Simulation summary

| crystal | symmetry | system | method | remark | volume [A^3/atom] |
|---|---|---|---|---|---|
| monoclinic NaLiAs2Se4 | #8 | m/n superlattice, m = 1, n = 1 | GGA-PBEsol | - | 22.4 |
| hexagonal CoIr | #187 | m/n superlattice, m = 3, n = 3 | GGA-PBEsol | - | 12.5 |
| 2H-AuAlO2 | - | - | GGA-PBE | - | 11.5 |
| monoclinic PdNiGeSi | #6 | - | LDA | - | 13.6 |
| monoclinic K4Cl2IBr | #10 | m/n superlattice, m = 3, n = 3 | GGA-PBE | - | 37.0 |
| tetragonal SiGeO4 | #113 | m/n superlattice, m = 2, n = 2 | GGA-PBE | - | 8.9 |
| monoclinic Ag2CuAuPd2Sn2 | #6 | m/n superlattice, m = 1, n = 1 | MACE-MPA-0 (machine-learned potential) | doubtful: it relaxed to a cell whose proportions differ from the given one's by over 8% | 17.6 |
| monoclinic Ga4PAsSb2 | #8 | - | LDA | - | 24.7 |
| triclinic Co2Ni2Si3Ge | #1 | m/n superlattice, m = 2, n = 2 | GGA-PBE | - | 12.3 |
| CsCl-type CsBr | Pm-3m | - | GGA-PBE | - | 42.3 |
| ScTlSe2 | R-3m | - | GGA-PBE | - | 26.6 |
| Hg2Zn2SeSTe2 | P3m1 | 1 + 1 superlattice | GGA-PBEsol | - | 27.5 |